Simulation summary

We ran BLYP on tetragonal perovskite SrZrO$_{3}$ (+1.6% [001] uniaxial strain, lateral dimensions fixed) and found that its energy difference ΔE with respect to the unstrained lattice is 3.461 meV/atom and its σ (uniaxial, tension positive) is 4.573 GPa. We ran SevenNet-0 (machine-learned potential) on orthorhombic ruthenium vanadium oxide RuVO$_{4}$ (space group Cmmm) (-1% biaxial strain parallel to (001)) (remark: doubtful: it relaxed to a cell whose proportions differ from the given one's by over 8%) and found that its energy difference ΔE with respect to the unstrained lattice is 1.414 meV/atom and its half-trace of the in-plane stress tensor (compression negative) is -2.181 GPa. When rhombohedral HfSiO$_{4}$ (space group R$\bar{3}$m) (-0.75% biaxial strain parallel to (0001)) is calculated with PET-MAD-S 1.6 (machine-learned potential), the energy difference ΔE with respect to the unstrained lattice is 0.991 meV/atom and the half-trace of the in-plane stress tensor (compression negative) is -0.927 GPa. When hexagonal ZrCo$_{6}$Ge$_{3}$Si$_{3}$ (space group P$\bar{6}$m2) (biaxially strained by +2.4% in the (0001) plane, cell otherwise fixed) is calculated with DFT-PBEsol, the energy difference ΔE with respect to the unstrained lattice is 18.19 meV/atom and the half-trace of the in-plane stress tensor (compression negative) is 9.434 GPa.